Simulation summary

At the SevenNet-0 (machine-learned potential) level, LiAgCuSe2 [No. 12] shows a formation energy from the elements of -0.26 eV atom⁻¹. At the SevenNet-0+D3(BJ) (machine-learned potential) level, HfZr2SiO8 [C2/m] shows a formation energy from the elements of -3.18 eV atom⁻¹. At the PBEsol level, SbFe3O6 [No. 146] (remark: doubtful) shows a formation energy from the elements of -1.27 eV atom⁻¹. At the PBE level, Mn3BN3 [No. 123] (remark: doubtful: it includes the strain energy of another functional's geometry) shows a formation energy from the elements of -0.08 eV atom⁻¹. At the PET-OMat-S (machine-learned potential) level, Ge2V2Te5 [No. 164] shows a formation energy from the elements of -0.12 eV atom⁻¹. At the MACE-MPA-0 (machine-learned potential) level, MgSn2ZnO4 [P4/nmm] (remark: doubtful: it includes the strain energy of another functional's geometry) shows a formation energy from the elements of -1.63 eV atom⁻¹. According to LAK, Ag3PS4 [No. 31] (remark: doubtful: it includes the strain energy of another functional's geometry) has a formation energy from the elements of -0.33 eV atom⁻¹. At the PET-MAD-S 1.6 (machine-learned potential) level, CdGeBi2 [No. 115] shows a formation energy from the elements of 0.19 eV atom⁻¹.